Calculated properties

With r2SCAN+D3(BJ)-ATM, we obtain for Al2GaIn2Sb5 [R3m] a calculated minimum vertical band gap of 0.257 eV.

Calculations on stannite Ag2CdSe4Sn with GW (G₀W₀@r2SCAN) yield a calculated minimum vertical band gap of 0.507 eV.

With HISS, we obtain for Cs2Na2HfTe4 [C222] a calculated minimum vertical band gap of 3.183 eV and a hole effective mass (harmonic mean over directions) of 0.953 m0.

With r2SCAN+D3(BJ), we obtain for Ca2O4Pd [Cmmm] a calculated minimum vertical band gap of 1.703 eV.

Calculations on In2GaAlAs4 [P3m1] with PBEsol0 yield a calculated minimum vertical band gap of 1.175 eV.

With DFT-HSE06, we obtain for AuIrO2 [P63/mmc] a calculated minimum vertical band gap of 2.769 eV.

Calculations on ordered Si0.5Sn0.25Ge0.25 [Cc] (+1% uniaxial strain along [001]) with HSEsol yield a calculated minimum vertical band gap of 0.999 eV, a total energy per atom referenced to zero strain of 0.983 meV/atom and a stress along the uniaxial loading direction (positive for tension) of 1.340 GPa.

Calculations on potassium oxide (K2O) [Pnma] with DFT-HSE06 yield a calculated minimum vertical band gap of 3.669 eV.